According to HSE06 ΔSCF on r2SCAN+rVV10 geometries, an F atom (bonded to W) of intact adsorbed WF6 on hydroxylated α-Al2O3(0001), with 15.3 bridging OH per nm² (coverage 0.73 per nm²) (remark: its lab check passed, but had no case like this; a bond of the surface opens; less sure, as electrons probably drifted into a level that the hole pulls down) has a F 1s BE (vs. E_vac of the adsorbate-free surface, one-point calibration to experiment) of 690.09 eV.
At the PBEsol ΔSCF on r2SCAN+rVV10 geometries level, an F atom (in F3Si; bonded to Si, and to Ru of the surface) of reacted SiF4 (split into F3Si (on Ru) and F (on Al and Ru)) on clean (110) surface of RuAl (adsorbed at an areal density of 1.00/nm²) (remark: its lab check passed, but had no case like this; other products may be lower) shows a F 1s core-electron binding energy (CEBE) from EF on a scale anchored to one measured line of 685.22 eV.
According to PBEsol ΔSCF on r2SCAN+rVV10 geometries, an F atom (bonded to Mo; F-Mo 1.84 Å) of intact adsorbed MoF6 on bare m-HfO2(-111) surface (adsorbed at an areal density of 0.76/nm²) (remark: its lab check passed, but had no case like this; at best metastable, as a reacted form is lower; less sure, as electrons probably drifted into a level that the hole pulls down) has a F 1s BE (vs. E_vac of the adsorbate-free surface, one-point calibration to experiment) of 690.33 eV.
According to PBEsol ΔSCF on r2SCAN+rVV10 geometries, an F atom (bonded to B; one of 3 alike) of intact adsorbed BF3 on β-Si3N4(0001) with 6.0 NH2 and 6.0 NH per nm² (coverage 0.67 per nm²) (remark: its lab check passed, but had no case like this) has a F 1s BE (vs. E_vac of the adsorbate-free surface, one-point calibration to experiment) of 689.74 eV.